DFT results

According to RPBE//rev-vdW-DF2, the reaction CH3OH* → CH3* + OH* on Ru(0001) precovered with 9.8 CO per nm² (1.02 nm² cell) (remark: the barrier may be too high, as the path starts above the reactants' lowest state) has an E$_{TS}$ − E$_{IS}$, with the adsorbed reactant as initial state of 2.13 eV, an activation energy of the reverse reaction from the separately adsorbed products of 2.07 eV, a transition-state energy relative to the gas-phase reactant of 2.21 eV and a transition-state destabilization relative to the clean surface, both energies referenced to the gas (positive = less stable) of 0.51 eV.
According to rev-vdW-DF2, the dissociation of adsorbed hfac into CF$_{3}$C(O)CC(CF$_{3}$)O* and H* on Ir(100) (hfac: hexafluoroacetylacetonate) (remark: this method missed its lab check) has an E$_{TS}$ − E$_{IS}$, with the adsorbed reactant as initial state of 0.81 eV.